Calculated properties

* SiF₂I₂(a) → SiFI₂(a) + F(a) on the Si-terminated (111) face of NiSi₂: harmonic transition-state theory on r2SCAN+rVV10//rev-vdW-DF2 (remark: the same calculation in rev-vdW-DF2 missed its lab check on barriers; only an estimate, as no saddle converged) log10 of the forward rate constant in s⁻¹ (200 °C) 6.5, log10 of the forward rate constant in s⁻¹ (300 °C) 7.6, log10 of the forward rate constant in s⁻¹ (400 °C) 8.3, log10 of the backward rate constant in s⁻¹ (300 °C, per site at unit coverages) -1.1, log10 of the reaction probability per collision from the gas (300 °C) -5.5
* bulk SrF2 [Fm-3m], etch reaction SrF2(s) + H(Me2amd)(g) → SrF(Me2amd)(g) + HF(g) (Me2amd = N,N'-dimethylacetamidinate): rev-vdW-DF2//r2SCAN+rVV10 (remark: only r2SCAN+rVV10 has a lab check's verdict) overall reaction energy per atom removed 4.61 eV
* alpha-tin monoxide [P4/nmm], Sn-site Au (Au_Sn): DD-RSH-CAM (remark: this method missed its lab check) highest stable charge 0.00 e
* SiOCN (amorphous, 11 at% H, model formula Si₄₀O₄₀N₁₈C₁₀H₁₄), reaction Si-C + HF → Si-F + H-C of one molecule with one Si-C bond, scission of one 1.98 Å bond chosen for its low-energy product, with 3 O and 1 C around the attacked silicon and 2 H and 2 Si around the leaving carbon, whose other bonds lie 101°, 102° and 140° from it: transition-state theory on r2SCAN+rVV10 (remark: not checked against measurements; the glass is a bond-switching model; may be several orders of magnitude too high; no tunnelling or back reaction) log10 of the rate constant in s⁻¹ (once the molecule is beside the bond, 25 °C) -8.4, log10 of the rate per bond in s⁻¹ (in equilibrium with the gas at 1 bar, 25 °C) -8.4
* initially clean Pt(111) after adsorption of 1.2 I atoms per nm², cell area 0.80 nm²: r2SCAN+rVV10 (remark: r2SCAN+rVV10's magnetism here may be an artefact) mean Bader charge (added I bonded to 3 Pt, in an fcc hollow) 0.14 e, mean I-Pt bond length (added I bonded to 3 Pt, in an fcc hollow) 2.662 Å
* the gas-phase reaction vtms → Si(CH2)(CH3)2 + C2H4, vtms: vinyltrimethylsilane, SiC5H12: CCSD(T)//PBE0-D3(BJ) (remark: not checked against measurements) reaction enthalpy at 298 K 217.2 kJ/mol
* indium antimonide [F4̄3m], four-layer hexagonal inclusion on (111), two-interface total: LDA on r2SCAN geometries (remark: not checked against measurements) fault energy 76.2 mJ/m²
* gas-phase dissociation InMe3(NHMe2) → InMe2(NHMe2) + CH3: PBE0-D3(BJ)//ωB97X-D3(BJ) (remark: not checked against measurements) bond dissociation energy at 0 K 2.74 eV
* the gas-phase dissociation BiMe3 → BiMe2 + CH3: B2GP-PLYP-D3(BJ)//ωB97X-D3(BJ) (remark: not checked against measurements) bond dissociation energy at 0 K 2.11 eV
* dissociation of adsorbed HCHO into adsorbed HCO and an adsorbed H atom on Si-terminated IrSi(011) (axes b < a < c): optB88-vdW//rev-vdW-DF2 (remark: the same calculation in rev-vdW-DF2 missed its lab check) activation barrier from the adsorbed reactant 0.72 eV, energy of the transition state relative to the gas-phase reactant -1.07 eV
* rutile germania, Ge-site As (As_Ge), charge state +1, free-carrier scattering neglected, defect concentration 1 × 10²⁰ cm⁻³, directionally averaged: HSE06 (partly with r2SCAN force constants) + T-matrix and Boltzmann transport (remark: the same calculation in r2SCAN missed its lab check on dopants that give free carriers; the defect's scattering is probably a little low; the change in the bonds probably reaches beyond the atoms calculated) lattice thermal conductivity at 200 K 88.1 W/(m K), lattice thermal conductivity at 400 K 35.3 W/(m K), lattice thermal conductivity at 600 K 22.3 W/(m K)
* 4H-SiC [P63mc], Nb on C's site, 4H polytype, quasi-cubic (k) C site, charge +1, Nb relaxed off the site, no free-carrier scattering, 1e20 defects/cm³, averaged over directions: r2SCAN + T-matrix and Boltzmann transport (remark: this method missed its lab check on dopants that give free carriers; the defect's scattering is probably a little low) lattice thermal conductivity at 300 K (free paths limited by boundaries to 20 nm) 20.1 W/(m K), lattice thermal conductivity at 300 K (free paths limited by boundaries to 100 nm) 35.6 W/(m K), lattice thermal conductivity at 300 K (free paths limited by boundaries to 1000 nm) 56.1 W/(m K)
* tungsten mononitride [Pm3̄m], N-site Ru (Ru_N): r2SCAN Bader charge of Ru 0.41 e, magnetic moment of Ru 0.0 μB, relaxation volume 6.5 Å³, shortest Ru-N distance 2.09 Å
* polar orthorhombic (Pca21) HfO2 with Al on 6.25% of the cation sites, Y on 6.25% of the cation sites and compensating vacancies on 3.12% of the O sites, stress-free, one quasi-random Hf28Al2Y2O62 cell, uniform polarization reversal with oxygen crossing the cation planes, through Pbcm: PBEsol (remark: the same calculation in r2SCAN+rVV10 missed its lab check; the polar phase is strongly distorted; real films switch at far lower fields) intrinsic coercive field from the path's steepest slope (forward) 15.1 MV/cm, intrinsic coercive field from the path's steepest slope (backward) 14.4 MV/cm
* zinc-blende GeSi, interstitial Na atom (Naᵢ), ordered model, q = +1: HSE06 on-site force constant of Na (in any direction) 7.7 eV/Å²
* fcc Cu(110) roughened by a two-layer-high mound of about one monolayer of its own atoms, 108 Å² surface cell: PBEsol + Boltzmann transport (remark: the same calculation in r2SCAN missed its lab check) diffuseness 1 - p of electron scattering (share of drift momentum lost, 0 if specular) 0.508, added resistivity times thickness per surface of a thick film (averaged over current directions) 6.65 μΩ cm nm, added resistivity times thickness per surface of a thick film (current along [1-10]) 4.66 μΩ cm nm, added resistivity times thickness per surface of a thick film (current along [001]) 8.64 μΩ cm nm
* protolytic elimination of HCl from NbCl₅ + HI to form NbCl₄I in the gas phase: PBE0-D3(BJ)//ωB97X-D3(BJ) (remark: the same calculation in ωB97M-V missed its lab check on transition metals' reaction enthalpies) reaction enthalpy at 298 K 3.5 kJ/mol
* gaseous Nb(OH)5: PBE0-D3(BJ) shortest Nb-O distance (centre to ligand) 1.885 Å, longest Nb-O distance (centre to ligand) 1.946 Å, intrinsic atomic orbital charge on the central Nb 1.90 e, Bader charge on the central Nb 2.92 e
* In-P bond breaking by HCl(aq) in InP modeled as an In(OH)₂(H₂O)-PH₂ cluster, pathway with the new ligand coordinating to the metal first, 3 additional explicit waters, preformed etchant complex at 1 mol/L: LC-ωPBE-D3(BJ)/SMD//B3LYP-D4 (remark: this method missed its lab check; the metal has fewer neighbors than in many solids, so may react far more easily than its film; the metal may hold too few waters; ωB97M-V's barriers on metals are below measured ones) Gibbs energy barrier at 25 °C (largest rise from the reactants or any minimum reached first) 79.7 kJ/mol, log10 of the Eyring rate per bond in s⁻¹ (25 °C, 1 mol/L of preassociated etchant) -1.2
* dissociation of SnH₂I into SnHI and H in the gas phase: CCSD(T)//ωB97X-D3(BJ) (remark: not checked against measurements) bond dissociation energy at 0 K 1.59 eV
* amorphous Ga2O3, O atom (bonded to 3 Ga; 3.06 Å from the defect) at an O vacancy (charge 0; the missing O was bonded to 3 Ga; nearest metals Ga at 1.1 Å, Ga at 1.7 Å, Ga at 2.6 Å, Ga at 3.1 Å and Ga at 3.5 Å): r2SCAN (remark: not checked against measurements; a learned potential made the glass; with the core hole its sign may differ) initial-state O 1s binding-energy shift (relative to its element's mean in the defect-free film) 0.27 eV, initial-state O 1s binding-energy shift (relative to the same atom without the defect) 0.14 eV
* F-adsorbed NiAl(110) (θ = 17.3 F/nm², initially adsorbate-free surface), removal of one surface atom as AlF3(g), cell area 0.92 nm²: RPBE//r2SCAN+rVV10 (remark: not checked against measurements; a rebuilt layer, which a real surface needn't reach; an upper bound) removal energy (at the easiest site found, with any ligands taken from the surface) 1.12 eV
* the aqueous equilibrium [RuO(H2O)5]²⁺ + HF ⇌ [RuF(OH)(H2O)4]²⁺ + H2O: ωB97M-V/SMD//B3LYP-D4 with no outer waters (remark: not checked against measurements, and ωB97M-V/SMD's mean absolute error on binding constants is 8.1 log units) log10 of the equilibrium constant at 25 °C -2.4, standard Gibbs energy of reaction at 25 °C 14.0 kJ/mol
* rhodium metal [Fm3̄m], W_Rh at the (111) intrinsic stacking fault: r2SCAN Bader charge of W (on the site nearest the fault plane) 1.17 e, distance from W to its nearest atom (on the site nearest the fault plane) 2.657 Å, Bader charge of W (far from the fault) 1.18 e, distance from W to its nearest atom (far from the fault) 2.666 Å, relaxation volume (far from the fault) 1.8 Å³
* half-Heusler MgCuBi: PBEsol + Boltzmann transport with electron-phonon scattering (remark: the same calculation in r2SCAN missed its lab check) phonon-limited resistivity at 295 K 14.4 μΩ cm, electron mean free path at 295 K, as ρλ over the phonon-limited resistivity 19.0 nm
* a-SiO₂ with a surface OH coverage of 4.1 per nm², reaction [CH3O3S]* + Ru(tmm)(CO)3 → [CH3O3S]Ru(tmm)(CO)2* + CO (Ru(tmm)(CO)3 = tricarbonyl(trimethylenemethane)ruthenium) at a full inhibitor layer of methanesulfonic acid (bound by MeSO3H + OH* → CH3SO3* + H2O; 3.4 per nm²), supercell area of 1.45 nm²: rev-vdW-DF2//r2SCAN+rVV10 (remark: not checked against measurements; from a constrained structure, not a true saddle; one patch of a glass that a learned potential made; the slab has a lower form) transition-state energy (relative to the separated reactants) 1.84 eV, activation barrier (from the adsorbed state) 2.38 eV
* the aqueous cleavage of the Ge-Si bond of GeH(GeH3)2-SiH3 (a cluster model of SiGe) by F⁻, 3 further explicit waters, etchant at 1 mol/L, direct path with no adduct: LC-ωPBE-D3(BJ)/SMD//B3LYP-D4 (remark: this method missed its lab check; no saddle was found, so a constrained structure stands in for it) Gibbs energy of the first transition state relative to the separated reactants (Ge-F forms and Ge-Si breaks, 25 °C) 191.4 kJ/mol, Gibbs energy of the second transition state relative to the separated reactants (Ge-O forms, 25 °C) 192.6 kJ/mol
* the aqueous cleavage of the Si-Br bond of Si(SiH3)3-Br (a cluster model of silicon after a halogen's etch) by water (helped by H3PO4), 3 further explicit waters, etchant at 1 mol/L, associative path: ωB97M-V/C-PCM//B3LYP-D4 (remark: this method missed its lab check; the change with temperature is unreliable; rough, as its top isn't a saddle) log10 of the Eyring rate per bond in s⁻¹ (80 °C, 1 mol/L of etchant) 4.6, log10 of the Eyring rate per bond in s⁻¹ (160 °C, 1 mol/L of etchant) 4.4
* dissociative electron ionisation of an isolated GeH₃(NH₂) molecule into GeH₃⁺, neutral NH₂ and 2 outgoing electrons: B2GP-PLYP-D3(BJ)//ωB97X-D3(BJ) (remark: not checked against measurements) thermochemical threshold energy at 0 K 11.44 eV
* one Sb atom dissolved in the fluorosilicate dielectric (SiOF) with 7% F, q = +3, midgap Fermi level, mean over the most stable site in each supercell: HSE06 on r2SCAN geometries (remark: not checked against measurements; the glass is a bond-switching model) solution energy (against a free Sb atom) 4.77 eV
* adsorbed CHCCHCHCC on Mo(111): RPBE//rev-vdW-DF2 (remark: the same calculation in rev-vdW-DF2 missed its lab check) formation energy (against CH4(g) and H2(g)) 6.65 eV
* the gas-phase oxidative addition Ir(Me-amd)(CO)2 + NH3 → IrH(Me-amd)(NH2)(CO)2, Me-amd: N,N'-dimethylacetamidinate: ωB97X-D3(BJ) reaction entropy at 298 K and 1 bar -164.9 J/(mol K), zero-point contribution to the reaction enthalpy 3.9 kJ/mol